Computed values

HSE06 hybrid DFT gives Cd on Ga's site in β-Ga2O3 (space group C2/m) (charge +1, spin 1, on the Ga site with 6 O at a mean 2.00 Å, about Cs symmetry, nucleus: O with 2 Ga at 1.83 Å and 1 Cd at 2.06 Å, 3.14 Å from the atom with the most spin) an isotropic part of the ¹⁷O hyperfine tensor of -22.6 MHz, an anisotropic part b of the ¹⁷O hyperfine interaction (A∥ = a_iso + 2b) of -13.1 MHz, a CQ(¹⁷O) of 7.99 MHz, an EFG asymmetry (Vxx − Vyy)/Vzz of 0.37, an atomic spin population (Voronoi partitioning) of 0.154 electrons and a s-orbital spin population in the atom's PAW sphere of 0.007 electrons. DD-PBE0 on HSE06 geometries predicts that the Ir_Zr defect in baddeleyite (ZrO2) (charge 0, spin 1/2, about C1 symmetry, nucleus: O with 1 Ir at 2.12 Å and 3 Zr at 2.18 to 2.41 Å, 2.12 Å from the atom with the most spin) has an isotropic part of the ¹⁷O hyperfine tensor of -4.13 MHz, an anisotropic part b of the ¹⁷O hyperfine interaction (A∥ = a_iso + 2b) of -4.21 MHz, a CQ(¹⁷O) of -4.25 MHz and an atomic spin population (Voronoi partitioning) of 0.022 electrons. PBEsol on HSE06 geometries predicts that the Pd_Hf defect in m-HfO2 (charge +2, spin 1, about C1 symmetry, nucleus: O with 3 Hf at 2.16 to 2.22 Å, 2.61 Å from the atom with the most spin) has an isotropic part of the ¹⁷O hyperfine tensor of -12.0 MHz, an anisotropic part b of the ¹⁷O hyperfine interaction (A∥ = a_iso + 2b) of -42.3 MHz, a CQ(¹⁷O) of -7.96 MHz and an atomic spin population (Voronoi partitioning) of 0.553 electrons. HSE06 hybrid DFT predicts that V_Zn–S_O in ZnO (charge +1, spin 1/2, about C1 symmetry, nucleus: O with 4 Zn at 1.92 to 1.99 Å, 3.15 Å from the atom with the most spin) has an isotropic part of the ¹⁷O hyperfine tensor of -6.43 MHz, an anisotropic part b of the ¹⁷O hyperfine interaction (A∥ = a_iso + 2b) of -3.53 MHz, a CQ(¹⁷O) of -0.44 MHz, an EFG asymmetry (Vxx − Vyy)/Vzz of 0.71, an atomic spin population (Voronoi partitioning) of 0.020 electrons and a s-orbital spin population in the atom's PAW sphere of 0.001 electrons. DD-PBE0 on HSE06 geometries predicts that the Ir_Si defect in alpha-quartz SiO2 (space group P3_221, trigonal) (charge -2, spin 1/2, about C1 symmetry, nucleus: O with 1 Si at 1.58 Å and 1 Ir at 2.03 Å, 2.03 Å from the atom with the most spin) has an isotropic part of the ¹⁷O hyperfine tensor of -1.17 MHz, an anisotropic part b of the ¹⁷O hyperfine interaction (A∥ = a_iso + 2b) of -3.15 MHz and an atomic spin population (Voronoi partitioning) of 0.020 electrons. DD-PBE0 on HSE06 geometries gives the Co_Hf defect in ordered Hf0.5Zr0.5O2 (space group Pc, monoclinic) (polar orthorhombic phase, Hf and Zr in alternate (001) planes, charge -2, spin 3/2, about C1 symmetry, nucleus: O with 2 Zr at 2.11 to 2.21 Å, 1 Co at 2.14 Å and 1 Hf at 2.19 Å, 2.14 Å from the atom with the most spin) an isotropic part of the ¹⁷O hyperfine tensor of -10.8 MHz, an anisotropic part b of the ¹⁷O hyperfine interaction (A∥ = a_iso + 2b) of -2.29 MHz, a CQ(¹⁷O) of -0.82 MHz and an atomic spin population (Voronoi partitioning) of 0.032 electrons. DD-PBE0 on HSE06 geometries gives V_Mg–Sc_Mg in MgO (charge +2, spin 3/2, about C2v symmetry, nucleus: O with 6 Mg at 2.08 to 2.14 Å, 2.93 Å from the atom with the most spin, mean of 4 alike) an isotropic part of the ¹⁷O hyperfine tensor of -0.91 MHz, an anisotropic part b of the ¹⁷O hyperfine interaction (A∥ = a_iso + 2b) of -1.63 MHz, a CQ(¹⁷O) of -0.69 MHz and an atomic spin population (Voronoi partitioning) of 0.026 electrons. HSE06 hybrid DFT predicts that Ca on Al's site next to interstitial Cu in alpha-Al2O3 (space group R-3c) (charge +1, spin 1/2, about C1 symmetry, nucleus: O with 1 Cu at 1.91 Å and 4 Al at 1.91 to 2.10 Å, 1.91 Å from the atom with the most spin) has an isotropic part of the ¹⁷O hyperfine tensor of -37.0 MHz, an anisotropic part b of the ¹⁷O hyperfine interaction (A∥ = a_iso + 2b) of -14.9 MHz, a CQ(¹⁷O) of 2.48 MHz, an EFG asymmetry (Vxx − Vyy)/Vzz of 0.69, an atomic spin population (Voronoi partitioning) of 0.077 electrons and a s-orbital spin population in the atom's PAW sphere of 0.005 electrons. HSE06 hybrid DFT gives P_Si–N_O in zircon (ZrSiO4) (charge +1, spin 1/2, about Cs symmetry, nucleus: O with 1 P at 1.54 Å and 2 Zr at 2.20 to 2.42 Å, 2.43 Å from the atom with the most spin) an isotropic part of the ¹⁷O hyperfine tensor of 0.17 MHz, an anisotropic part b of the ¹⁷O hyperfine interaction (A∥ = a_iso + 2b) of -3.56 MHz, a CQ(¹⁷O) of -5.27 MHz, an EFG asymmetry (Vxx − Vyy)/Vzz of 0.14, an atomic spin population (Voronoi partitioning) of 0.019 electrons and a site-projected net spin of p character (PAW sphere) of 0.017 electrons. r²SCAN on HSE06 geometries predicts that P_Si–La_Hf in tetragonal HfSiO4 (space group I4_1/amd, tetragonal) (charge +1, spin 1/2, about C2v symmetry, nucleus: O with 1 Si at 1.61 Å and 2 Hf at 2.09 to 2.34 Å, 4.18 Å from the atom with the most spin, mean of 2 alike) (remark: not a gapped ground state in this method; in a test radical the isotropic part was over 25% off the all-electron value) has an isotropic part of the ¹⁷O hyperfine tensor of -8.30 MHz and an anisotropic part b of the ¹⁷O hyperfine interaction (A∥ = a_iso + 2b) of -9.52 MHz. HSE06 hybrid DFT predicts that Cu on Ge's site in rutile GeO2 (space group P42/mnm) (charge +1, spin 2, about C2v symmetry, nucleus: O with 2 Ge at 1.83 to 1.87 Å and 1 Cu at 1.90 Å, 1.9 Å from the atom with the most spin, mean of 2 alike) has an isotropic part of the ¹⁷O hyperfine tensor of -16.7 MHz, an anisotropic part b of the ¹⁷O hyperfine interaction (A∥ = a_iso + 2b) of -7.39 MHz, a CQ(¹⁷O) of 8.78 MHz, an EFG asymmetry (Vxx − Vyy)/Vzz of 0.11, an atomic spin population (Voronoi partitioning) of 0.167 electrons and a s-orbital spin population in the atom's PAW sphere of 0.009 electrons. HSE06 hybrid DFT predicts that W on Sn's site in rutile SnO2 (space group P42/mnm) (charge +1, spin 1/2, about D2h symmetry, nucleus: O with 3 Sn at 2.06 to 2.08 Å, 3.8 Å from the atom with the most spin, mean of 4 alike) (remark: sensitive to the k-mesh) has an isotropic part of the ¹⁷O hyperfine tensor of -7.47 MHz, an anisotropic part b of the ¹⁷O hyperfine interaction (A∥ = a_iso + 2b) of -1.21 MHz, a CQ(¹⁷O) of 6.72 MHz, an EFG asymmetry (Vxx − Vyy)/Vzz of 0.12, an atomic spin population (Voronoi partitioning) of 0.007 electrons and a s-orbital spin population in the atom's PAW sphere of 0.001 electrons. PBEsol on HSE06 geometries gives N_O–N_O in anatase TiO2 (charge -1, spin 1/2, about C1 symmetry, nucleus: O with 3 Ti at 1.92 to 2.00 Å, 2.53 Å from the atom with the most spin) (remark: this charge is never the stable one) an isotropic part of the ¹⁷O hyperfine tensor of -0.80 MHz, an anisotropic part b of the ¹⁷O hyperfine interaction (A∥ = a_iso + 2b) of -2.69 MHz, a CQ(¹⁷O) of -0.75 MHz and an atomic spin population (Voronoi partitioning) of 0.018 electrons. DD-PBE0 on HSE06 geometries predicts that N on O's site in bixbyite In2O3 (space group Ia-3) (charge +2, spin 1/2, about C1 symmetry, nucleus: O with 4 In at 2.09 to 2.29 Å, 3.23 Å from the atom with the most spin) has an isotropic part of the ¹⁷O hyperfine tensor of -7.11 MHz, an anisotropic part b of the ¹⁷O hyperfine interaction (A∥ = a_iso + 2b) of -4.57 MHz, a CQ(¹⁷O) of -1.45 MHz and an atomic spin population (Voronoi partitioning) of 0.026 electrons. HSE06 hybrid DFT gives the Os_Ti defect in tetragonal SrTiO3 (space group I4/mcm, tetragonal) (charge 0, spin 1, about C1 symmetry, nucleus: O with 1 Ti at 1.93 Å, 1 Os at 1.99 Å and 3 Sr at 2.67 to 2.81 Å, 1.99 Å from the atom with the most spin) (remark: some of the distortion may be the host's own) an isotropic part of the ¹⁷O hyperfine tensor of -0.47 MHz, an anisotropic part b of the ¹⁷O hyperfine interaction (A∥ = a_iso + 2b) of -3.60 MHz, a CQ(¹⁷O) of -3.95 MHz, an EFG asymmetry (Vxx − Vyy)/Vzz of 0.25, an atomic spin population (Voronoi partitioning) of 0.053 electrons and a site-projected net spin of p character (PAW sphere) of 0.030 electrons. PBEsol on HSE06 geometries predicts that F_i–W_In in monoclinic InGaZnO4 (space group P2/m, monoclinic) (Ga and Zn ordered in rows, charge +1, spin 1/2, on the In site with 6 O at a mean 2.19 Å, about Cs symmetry, nucleus: O with 1 W at 2.02 Å, 1 Zn at 2.08 Å and 2 In at 2.23 to 2.24 Å, 2.02 Å from the atom with the most spin, mean of 2 alike) (remark: sensitive to the k-mesh) has an isotropic part of the ¹⁷O hyperfine tensor of -14.0 MHz, an anisotropic part b of the ¹⁷O hyperfine interaction (A∥ = a_iso + 2b) of -4.53 MHz, a CQ(¹⁷O) of 1.25 MHz and an atomic spin population (Voronoi partitioning) of 0.049 electrons.